DFT results

DFT (PBEsol) gives CdSnBe2Te4 [#5] a formation energy of -0.20 eV per atom.
DFT (PBEsol) gives MgZr3N4 [#221] a formation energy of -1.75 eV per atom.
vdW-DF-cx predicts that Au8AgSn2 [#12] (remark: doubtful: it includes the strain energy of another functional's geometry) has a formation energy of -0.03 eV per atom.
RPA@r2SCAN predicts that tin(II) sulfide (SnS) [#31] (remark: doubtful: it includes the strain energy of another functional's geometry) has a formation energy of -0.47 eV per atom. Experimentally, SnS (Pnma) has a formation enthalpy of -105 kJ/mol.
DFT (r2SCAN) gives Rh4Ni3 [Cm] (remark: doubtful: it includes the strain energy of another functional's geometry) a formation energy of 0.04 eV per atom.
r2SCAN+D3(BJ) gives C16H22Br6F2Sb2Sn [#2] a formation energy of -0.27 eV per atom.
HSE06+D3(BJ) gives C3S2 [Cmce] (remark: doubtful: it includes the strain energy of another functional's geometry) a formation energy of 0.66 eV per atom.
PET-OMat-S (machine-learned potential) gives K4CdAsP [#160] a formation energy of -0.40 eV per atom.
DFT (PBEsol) predicts that Y6Al2CN [P4/mmm] has a formation energy of -0.75 eV per atom.
DFT (r2SCAN) predicts that LiHg2TlTe4 [#121] has a formation energy of -0.39 eV per atom.
vdW-DF-cx gives LaPt4Si [#65] a formation energy of -0.91 eV per atom.
SevenNet-0 (machine-learned potential) predicts that TiNbAlC [#164] (P-3m1 order with 17% unlike pairs) has a formation energy of -0.68 eV per atom.